First-principles data

Co5La12S (C2/m)
functional: r²SCAN+rVV10
net magnetic moment μ: 0.00 μB per atom

C32H37BrO5 (P1)
functional: r²SCAN+rVV10
conduction-band effective mass: 19.00 mₑ

K2O12Os3Pu (C2)
functional: DFT-r2SCAN
net magnetic moment μ: 0.00 μB per atom

Li2Pb2S6U (C2/m)
functional: r²SCAN+rVV10 shifted to the HSE06 gap
static index of refraction (electronic only): 2.63
ε_∞: 6.89
refractive index at 589 nm: 2.92
Δn(λ → ∞): 0.297
optical anisotropy Δn (589 nm): 0.443
direct-transition absorption onset at α = 1 × 10⁴ cm⁻¹: 2.51 eV